Simulation summary

We ran r2SCAN ΔSCF on r2SCAN+rVV10 geometries on a surface Zn atom (bonded to 3 O, and to Cl of the adsorbate; 1.5 Å below the adsorbate-free surface's top heavy atom) beside intact adsorbed Cl2 on pristine am-InGaZnO4 surface (coverage 0.86 per nm²) (remark: its lab check passed, but had no case like this; one small patch, and a learned potential made the glass; partly dissociated, with a bond stretched by over 18%; at best metastable, as a reacted form is lower) and found that its Zn 2p3/2 CLS relative to the substrate component is 0.36 eV, its initial-state term of ΔE_B(Zn 2p3/2) relative to the substrate line is 0.19 eV and its relaxation contribution to the Zn 2p3/2 chemical shift with respect to the substrate peak is 0.17 eV.